Simulation summary

Formula & Symmetry & Case & Method & Remark & Result \\
\hline
beta-silicon nitride & - & hydrogen–vacancy complex (H$_\text{i}$–V$_\text{N}$), on the N site with 3 Si neighbours at a mean 1.73 Å, net spin 1 μB at charge +1 and 0 μB at charge 0, in a metastable form at charge +1 & HISS & one charge is never the lowest (negative U); such values missed their lab check & emission linewidth at 0 K for electron capture by the +1 charge state 0.69 eV \\
4H-silicon carbide & - & vacancy–nitrogen complex (V$_\text{C}$–N$_\text{C}$), on the hexagonal site of C and the quasi-cubic site of C, net spin 0 μB at charge +1 and 1 μB at charge 0, in a metastable form at charge 0 & r2SCAN meta-GGA & such values missed their lab check & FWHM at 0 K of the luminescence from hole capture by a centre of charge 0 0.37 eV \\
α-Al2O3 & R-3c & Zn on Al's site next to interstitial H, net spin 1 μB at charge +1 and 0 μB at charge 0 & DD-r2SCAN & such values missed their lab check & emission linewidth at 0 K for electron capture by the +1 charge state 0.74 eV \\
rutile (titanium dioxide) & - & substitutional mercury impurity at the titanium site, net spin 0 μB at charge 0 and 1 μB at charge -1, in a metastable form at charge 0 & r2SCAN meta-GGA & one charge is never the lowest (negative U); depends on the cell's size; such values missed their lab check & emission linewidth at 0 K for electron capture by the 0 charge state 0.56 eV \\
diamond cubic silicon & Fd$\bar{3}$m, no. 227 & platinum–carbon complex (Pt$_\text{Si}$–C$_\text{Si}$), net spin 0 μB at charge 0 and 1 μB at charge -1 & HISS & such values missed their lab check & emission linewidth at 0 K for electron capture by the 0 charge state 0.12 eV; FWHM at 0 K of the luminescence from hole capture by a centre of charge -1 0.12 eV \\
wurtzite aluminum nitride & P6$_3$mc, no. 186 & aluminum-on-nitrogen antisite, net spin 1 μB at charge +3 and 0 μB at charge +2, in a metastable form at charge +2 & r2SCAN meta-GGA & one charge is never the lowest (negative U); such values missed their lab check & emission linewidth at 0 K for electron capture by the +3 charge state 0.52 eV; FWHM at 0 K of the luminescence from hole capture by a centre of charge +2 0.51 eV \\
monoclinic ZrO2 & P21/c & Ir on Zr's site, net spin 2 μB at charge +1 and 1 μB at charge 0 & HISS & the spin is unsure; such values missed their lab check & emission linewidth at 0 K for electron capture by the +1 charge state 0.56 eV \\
baddeleyite-type hafnium oxide & - & nitrogen–titanium complex (N$_\text{i}$–Ti$_\text{Hf}$), net spin 0 μB at charge +3 and 1 μB at charge +2, in a metastable form at charge +2 & r2SCAN meta-GGA & it has rearranged away from the named sites; the host also self-traps holes; such values missed their lab check & FWHM at 0 K of the luminescence from hole capture by a centre of charge +2 0.52 eV \\
antiferrodistortive strontium titanate & - & substitutional ruthenium impurity at the titanium site, net spin 3 μB at charge +1 and 2 μB at charge 0 & HSE06 hybrid DFT & depends on the cell's size; may include a distortion of the host itself; such values missed their lab check & FWHM at 0 K of the luminescence from hole capture by a centre of charge 0 0.55 eV \\
wurtzite GaN & P63mc & Cd on Ga's site next to a vacancy of Ga, net spin 2 μB at charge 0 and 3 μB at charge -1, in a metastable form at charge 0 & HSE06 hybrid DFT & the same atoms are lower as another defect; may be a broken-symmetry spin state; the spin is unsure; such values missed their lab check & FWHM at 0 K of the luminescence from hole capture by a centre of charge -1 0.38 eV \\
ordered Hf$_{0.5}$Zr$_{0.5}$O$_2$ & Pc, no. 7 & hydrogen–tantalum complex (H$_\text{i}$–Ta$_\text{Hf}$), net spin 0 μB at charge 0 and 1 μB at charge -1, in a metastable form at charge -1 & DD-r2SCAN & the host also self-traps holes; such values missed their lab check & FWHM at 0 K of the luminescence from hole capture by a centre of charge -1 0.55 eV \\
zinc-blende InP & F-43m & Ti on In's site, net spin 0 μB at charge +1 and 1 μB at charge 0 & r2SCAN meta-GGA & such values missed their lab check & emission linewidth at 0 K for electron capture by the +1 charge state 0.14 eV; FWHM at 0 K of the luminescence from hole capture by a centre of charge 0 0.15 eV \\
wurtzite zinc oxide & P6$_3$mc, no. 186 & vacancy–silver complex (V$_\text{Zn}$–Ag$_\text{Zn}$), net spin 1 μB at charge 0 and 0 μB at charge -1 & HISS & a lower electronic state was found; such values missed their lab check & emission linewidth at 0 K for electron capture by the 0 charge state 0.49 eV \\
InGaZnO4 & P2/m & Mg on Zn's site next to Zn on Ga's site, with its cations ordered, net spin 1 μB at charge 0 and 0 μB at charge -1 & HISS & such values missed their lab check & emission linewidth at 0 K for electron capture by the 0 charge state 0.54 eV \\
beta-Ga2O3 & C2/m & Zr on Ga's site next to a vacancy of O, on the Ga site with 6 O neighbours at a mean 2.00 Å and the O site with 3 Ga neighbours at a mean 1.87 Å, net spin 1 μB at charge +2 and 0 μB at charge +1, in a metastable form at charge +2 & DD-r2SCAN & one charge is never the lowest (negative U); the pair isn't bound at some charges; such values missed their lab check & emission linewidth at 0 K for electron capture by the +2 charge state 0.55 eV \\
A-type lanthanum oxide & - & substitutional iron impurity at the lanthanum site, net spin 7 μB at charge +2 and 6 μB at charge +1 & HISS & such values missed their lab check & emission linewidth at 0 K for electron capture by the +2 charge state 0.46 eV \\